VPd4Si5 (space group P3m1) / HSE06 hybrid DFT / energy of formation -0.3 eV per atom
CsBi2NbSe6 (space group C2/m) / SevenNet-l3i5 (machine-learned potential) (remark: doubtful: it relaxed to a cell whose proportions differ from the given one's by over 8%) / energy of formation -0.6 eV per atom